{"formula": "L10 CoNi", "sg": "P4/mmm", "case": "started as P4/mmm", "xc": "PET-OMat-S (machine-learned potential)", "enthalpy of formation [eV per atom]": 0.00}
{"formula": "C₈O₄Te₂", "sg": "Pnnm, no. 58", "xc": "PBEsol+D3(BJ)", "remark": "doubtful: it includes the strain energy of another functional's geometry", "enthalpy of formation [eV per atom]": 0.09}
{"formula": "Ti₂MoS₄Se₂", "sg": "Cm, no. 8", "xc": "r2SCAN+D3(BJ)", "enthalpy of formation [eV per atom]": -1.19}
{"formula": "lithium chromium bromide (Li₂CrBr₄)", "sg": "C2/m, no. 12", "xc": "PBEsol", "enthalpy of formation [eV per atom]": -1.25}
{"formula": "Pt-Co-Ni compound Pt₁₂CoNi₂", "sg": "I4/m, no. 87", "xc": "SevenNet-0 (machine-learned potential)", "enthalpy of formation [eV per atom]": -0.02}
{"formula": "Sr-Ir-Ag compound Sr₄IrAg₃", "sg": "R-3m, no. 166", "xc": "r2SCAN+rVV10", "enthalpy of formation [eV per atom]": -0.17}
{"formula": "Ag8Ge", "sg": "I4/mmm", "xc": "mBEEF", "enthalpy of formation [eV per atom]": 0.04}
{"formula": "CrMo₃C₂N₂", "sg": "P-6m2, no. 187", "xc": "MACE-MPA-0 (machine-learned potential)", "enthalpy of formation [eV per atom]": -0.18}
{"formula": "hafnium tantalum bismuth arsenide (Hf₃TaBi₂As₂)", "sg": "P3m1, no. 156", "xc": "HSE06", "enthalpy of formation [eV per atom]": -0.55}
{"formula": "hafnium oxide (Hf₃O₅)", "sg": "C2/c, no. 15", "xc": "WC", "remark": "doubtful: it includes the strain energy of another functional's geometry", "enthalpy of formation [eV per atom]": -3.21}
{"formula": "barium cadmium fluoride (Ba₂CdF₆)", "sg": "I4/mmm, no. 139", "xc": "HSE06", "enthalpy of formation [eV per atom]": -3.39}
{"formula": "Rh-Ni-Al compound Rh₂NiAl₄", "sg": "R-3m, no. 166", "xc": "r2SCAN", "enthalpy of formation [eV per atom]": -0.87}
{"formula": "calcium indium oxide (Ca₃In₄O₉)", "sg": "R32, no. 155", "xc": "SevenNet-l3i5 (machine-learned potential)", "enthalpy of formation [eV per atom]": -2.02}
{"formula": "scandium iron gallium germanide (Sc₃FeGa₃Ge₂)", "sg": "P-62m, no. 189", "xc": "SevenNet-l3i5 (machine-learned potential)", "enthalpy of formation [eV per atom]": -0.63}
{"formula": "Sn3Si13", "sg": "R3m", "xc": "PBEsol", "enthalpy of formation [eV per atom]": 0.11}
{"formula": "YInTeSe", "sg": "R3m, no. 160", "xc": "SevenNet-0 (machine-learned potential)", "enthalpy of formation [eV per atom]": -1.17}